| Compound | System | Theory | Remark | Result |
|---|---|---|---|---|
| NH3-mediated W–O bond hydrolysis in WO2(OH)–OWO2OH (WO3 cluster model) in water | 3 further explicit waters, etchant at 1 mol/L, hydrolysis | ωB97M-V/SMD//B3LYP-D4 | this method missed its lab check; the vibrations don't confirm a saddle; includes the metal's uptake of water; the metal may hold too few waters; forms with a further bridge, which can be much lower, were left out | electronic energy of the transition state relative to the separated reactants (W-O breaks) -128.9 kJ/mol |
| aqueous oxidation of the Ge-Ge bond of GeH3-GeH3 (a cluster model of germanium) by peracetic acid with HF | 3 further explicit waters, etchant at 1 mol/L, its parts already together, one-step oxidation | ωB97M-V/SMD//B3LYP-D4 | this method missed its lab check; probably too high, as this functional overestimates saddles with a long O-O bond | electronic energy of the transition state relative to the separated reactants (2 Ge-O bonds form, Ge-Ge breaks, O-O breaks and H transfer) 114.1 kJ/mol |
| HF-assisted aqueous H2O2 oxidation of Si-H in the Si(SiH3)3-H model cluster of silicon | 3 further explicit waters, etchant at 1 mol/L, its parts already together, one-step oxidation | ωB97M-V/SMD//B3LYP-D4 | this method missed its lab check | electronic energy of the transition state relative to the separated reactants (Si-O forms, H-O forms, Si-H breaks, O-O breaks and 4 H transfers) 104.4 kJ/mol |